First-principles data

Crystal	Space group	System	Method	Result
NbInS<sub>2</sub>	No. 187	-	PBEsol+DMFT	largest paramagnetic-state d-shell local moment at long times 0.089 μB; highest instantaneous on-site magnetic moment of the d electrons 1.677 μB; quasiparticle mass enhancement factor m*/m<sub>b</sub> 1.057
CrNi<sub>7</sub>	No. 187	point defect Ag<sub>Ni</sub> (site 1 of 3), 1 out of 21	PBEsol+DMFT	largest paramagnetic-state d-shell local moment at long times 2.199 μB; highest instantaneous on-site magnetic moment of the d electrons 2.917 μB
Y<sub>2</sub>Co<sub>3</sub>Ge	No. 194	-	PBEsol+DMFT	largest paramagnetic-state d-shell local moment at long times 0.314 μB; highest instantaneous on-site magnetic moment of the d electrons 1.475 μB
Ti<sub>4</sub>InSnC<sub>2</sub>	No. 187	neutral point defect V<sub>Sn</sub>, periodic cell with 32 atoms	PBEsol+DMFT	largest paramagnetic-state d-shell local moment at long times 0.128 μB; highest instantaneous on-site magnetic moment of the d electrons 1.574 μB